Q: What does r²SCAN+rVV10+SOC give for the neutral C vacancy (next to 3 Hf and 3 Ta) in C6Hf2Ta3V in C2/m (36-site supercell, all Δμ = 0 relative to the elemental phases) (remark: doubtful: it includes the strain energy of another functional's geometry)?
A: The defect formation enthalpy ΔH_f is 1.09 eV.

Task: estimate the DFT (PBEsol) result for Na substituting for Cu in delafossite LaCuO2 in R-3m (1 in 8).
Answer: energy of substitution -1.16 eV

Q: What does hybrid DFT (HSE06) give for the (010) surface of Ca2Ni in Pnma (5.9 Å film)?
A: The E_vac − E_F is 2.82 eV.

Q: What does hybrid DFT (HSE06) give for In3Rh2 in P-3m1?
A: The DOS within ~0.2 eV of E_F is 0.528 states/eV per atom.

Q: What does optB86b-vdW give for a neutral native Sr interstitial in GaO8RuSr4 in Cmmm (28-site supercell, all Δμ = 0 relative to the elemental phases) (remark: not the ground state; doubtful: it includes the strain energy of another functional's geometry)?
A: The defect formation enthalpy ΔH_f is 1.40 eV.

Q: What does DFT-LDA give for As2Ba4Cs3RbSb2 in I4mm (remark: doubtful)?
A: The directional harmonic mean hole mass ⟨1/m_h*⟩⁻¹ is 1.097 m_0.

Q: What does DFT (PBEsol) give for Ga substituting for Al (site 2 of 3) in Al5TaTi4 in P4/mmm (1 of 20 replaced)?
A: The DOS within ~0.4 eV of E_F is 0.801 states/eV per atom.

Task: estimate the vdW-DF-cx result for neutral antisite Zn on the Au sublattice (8-fold site) in Au4SrZn6 in P-6m2 (33-site supercell, all Δμ = 0 relative to the elemental phases) (remark: doubtful: it includes the strain energy of another functional's geometry).
Answer: defect formation enthalpy ΔH_f 0.59 eV

Task: estimate the hybrid DFT (HSE06) result for CaCu6Y2 in P6/mmm.
Answer: DOS within ~0.2 eV of E_F 0.434 states/eV per atom

Q: What does hybrid DFT (HSE06) give for AgBaI3 in C2/m?
A: The heat of formation is -1.43 eV per atom.

Q: What does rVV10 give for the neutral Sn vacancy (site 2 of 2) in S10Sn3Zr2 in P-3m1 (45-site supercell, all Δμ = 0 relative to the elemental phases)?
A: The defect formation enthalpy ΔH_f is 2.86 eV.

Task: estimate the GFN1-xTB (tight binding) result for Chevrel-phase Mo6S8Tl.
Answer: DOS within ~0.4 eV of E_F 1.013 states/eV per atom

Q: What does DFT (r2SCAN) give for the (100) surface of Cu2AlTeSe2 in Cmc21 (17.7 Å film)?
A: The specific surface energy is 0.34 J/m2.

Q: What does HSEsol give for the Ag2HgS3SiTe (010) surface in Cm (7.9 Å thick film)?
A: The IP is 6.44 eV.

Task: estimate the DFT (PBEsol) result for Sr substituting for Y in YScGa in P4/nmm (1 in 8).
Answer: a-axis length 4.318 Å, length of lattice vector c 7.628 Å, average distance from the dopant site to its 13 nearest neighbors 3.502 Å and relative change in mean atomic volume 2.040 %

Task: estimate the DFT (r2SCAN) result for Pd substituting for Rh (site 2 of 2) in RhSi2 in C2/m (1 of 12 replaced) (remark: doubtful).
Answer: DOS within ~0.4 eV of E_F 0.222 states/eV per atom

Task: estimate the WC result for S substituting for As in B4P2AsSb in Cm (1 in 4).
Answer: calculated largest E_g near the Fermi energy 0.304 eV and calculated E_gap (HOMO-LUMO) 0.000 eV

Task: estimate the SG4 result for P2Pd5Sr2 in P4/mmm.
Answer: DOS within ~0.4 eV of E_F 0.377 states/eV per atom

Task: estimate the PET-OMat-S (machine-learned potential) result for the Au2BaInZn (100) surface in I-4m2 (9.0 Å thick film).
Answer: specific surface energy 0.55 J/m2

Task: estimate the WC result for Se substituting for I in MgH4O2I2 in C2/m (1 in 6).
Answer: total spin moment per cell 1.001 Bohr magnetons and highest spin moment of any atom 0.362 Bohr magnetons

Task: estimate the DFT-LDA result for the AlMgNiPt (110) surface in F-43m (17.0 Å thick film) (remark: doubtful: it includes the strain energy of another functional's geometry).
Answer: specific surface energy 1.52 J/m2

Q: What does r²SCAN-L give for the neutral Zr vacancy (site 3 of 3) in C5HfZr5 in P-1 (33 atoms/cell)?
A: The DOS within ~0.4 eV of E_F is 0.292 states/eV per atom.

Q: What does hybrid DFT (HSE06) give for the (110) surface of LaYAgAl in P4mm (7.6 Å film)?
A: The calculated VBM–CBM gap is 0.00 eV.

Task: estimate the DFT (PBEsol) result for the HgSe6Sn5 (010) surface in C2/m (6.3 Å thick film).
Answer: calculated VBM–CBM gap 0.00 eV